Task: estimate the hybrid DFT (HSE06) result for CsLa2CuSe3S (Cmcm).
Answer: calculated electronic band gap 1.86 eV

Task: estimate the hybrid DFT (HSE06) result for Y3Ag3SnS8 (R-3m).
Answer: calculated electronic band gap 1.05 eV

Task: estimate the r2SCAN+U+rVV10 result for Hg3MoTe2F6 (C2/m).
Answer: calculated electronic band gap 1.55 eV

Q: What does DFT (r2SCAN) give for Ag4ZnIn (P4/mmm)?
A: The calculated electronic band gap is 0.00 eV.

Task: estimate the hybrid DFT (HSE06) result for RaThBi2 (R-3m).
Answer: calculated electronic band gap 0.27 eV

Q: What does r2SCAN+rVV10 give for Li2TlReCl8 (P-1)?
A: The calculated electronic band gap is 0.25 eV.

Task: estimate the hybrid DFT (HSE06) result for BiTiWO6 (C2).
Answer: calculated electronic band gap 0.86 eV

Q: What does hybrid DFT (HSE06) give for Ba2LuBiO6 (Fm-3m)?
A: The calculated electronic band gap is 3.43 eV.

Task: estimate the DFT (r2SCAN) result for Li4RhSbO6 (C2).
Answer: calculated electronic band gap 2.64 eV

Task: estimate the DFT (r2SCAN) result for RbK2CeF8 (I-4m2).
Answer: calculated electronic band gap 0.00 eV

Q: What does DFT (r2SCAN) give for GdPdGe (Pmmn)?
A: The calculated electronic band gap is 0.00 eV.

Q: What does DFT (r2SCAN) give for Ca3LaRhO6 (R-3c)?
A: The calculated electronic band gap is 2.32 eV.